DFT-PBEsol predicts that Pb4CdSe3Te2 [R-3m] has an energy of formation of -0.44 eV/atom.

DFT (LDA) gives InGaZnO4 [R3m] (remark: doubtful: it includes the strain energy of another functional's geometry) an energy of formation of -1.89 eV/atom.

RPA@r2SCAN predicts that SrSiF6 [R-3] has an energy of formation of -3.72 eV/atom.

DFT-PBEsol gives AgAlGeSe4 [I-4] an energy of formation of -0.44 eV/atom.

PET-MAD-S 1.6 (machine-learned potential) gives TaSi4C5 [P3m1] an energy of formation of -0.21 eV/atom.

PET-OMAD-S (machine-learned potential) gives AuHgS [Cmcm] (remark: doubtful: it relaxed to a cell whose proportions differ from the given one's by over 8%) an energy of formation of 0.05 eV/atom.

SevenNet-0 (machine-learned potential) predicts that hafnium sesquioxide (Hf2O3) [C2/m, #12] has an energy of formation of -2.92 eV/atom.

rVV10 predicts that NbBSe [R-3m] has an energy of formation of -0.76 eV/atom.

MS2 predicts that TiW2S2Se4 [P3m1, #156] (remark: doubtful: it includes the strain energy of another functional's geometry) has an energy of formation of -0.79 eV/atom.

DFT (r2SCAN) gives Rh3Li2 [R-3m, #166] an energy of formation of -0.03 eV/atom.

DFT-PBEsol predicts that SrSnN2O8 [C2/m, #12] has an energy of formation of -0.97 eV/atom.

DFT (LDA) gives Ge2Bi2S5 [P-3m1] an energy of formation of -0.40 eV/atom.

DFT-PBEsol predicts that Mo3Se2S2 [C2/m, #12] has an energy of formation of -0.60 eV/atom.

DFT (r2SCAN) predicts that NbPt [R-3m, #166] has an energy of formation of -0.37 eV/atom.

optB88-vdW gives VWFe4 [F-43m, #216] (remark: doubtful: it includes the strain energy of another functional's geometry) an energy of formation of -0.02 eV/atom.

hybrid DFT (HSE06) gives TaNbW2Se6Te2 [P3m1, #156] (remark: doubtful: it includes the strain energy of another functional's geometry) an energy of formation of -0.45 eV/atom.